Simulation summary

[DFT (PBE)] TiMo5 in P4/mmm, (101) surface, 6.0 Å film: work function = 3.82 eV
[HSE06+D3(BJ)] InBP2, slab cut parallel to the (11-20) plane, around 7 Å in thickness, indices relative to the ordered structure's axes, outermost P exchanged for Sb: electron affinity = 4.05 eV
[HSE06 hybrid DFT] rhombohedral yttrium orthoaluminate in R32, Sn substituting for Al, 1/8 substitution: theoretical widest gap near the Fermi level = 2.746 eV, theoretical gap between filled and empty levels = 1.260 eV, net spin moment of the cell = 1 μB, largest spin moment on one atom = 0.156 μB
[rSCAN] orthorhombic calcium chloride in Pnnm, (001) face, 8.2-Å-thick slab: ionization potential = 7.52 eV